DFT results

Within RPA@r2SCAN, hexagonal HfSiC₂ (P6₃mc) is found to have a ΔEf of -0.1 eV per atom.
Within DFT-HSE06, delta-Pd₂Al₃ (at 1.5 GPa) is found to have a DOS near EF (about ±0.2 eV) of 0.204 states/eV per atom.
Within DFT (LDA), monoclinic VAl (P2₁/m) (lattice fixed to that of NbAl) is found to have a DOS near EF (about ±0.2 eV) of 0.787 states/eV per atom and an average Fermi velocity of 2.424 10⁵ m/s.
Within DFT (LDA), NiAs-type platinum monobismuthide (P6₃/mmc) is found to have a calculated bandgap of 0.0 eV. Experiment gives it a band gap of 0 eV (B8_1, a metal, no gap).
Within HSEsol+SOC, rhombohedral Hf₂Mo₃Cr (R3̄m) is found to have a calculated bandgap of 0.0 eV.
CrRu2Zn (Fm-3m) (at 10 GPa) was studied in r2SCAN-L, where its cell volume per atom equals 13 A^3/atom.
Within EAM (force field), MoAu2Cu (P4/mmm) is found to have a cell volume per atom of 16 A^3/atom.
orthorhombic AlInSbBi (Pmm2) was studied in DFT (LDA), where its cell volume per atom equals 33 A^3/atom.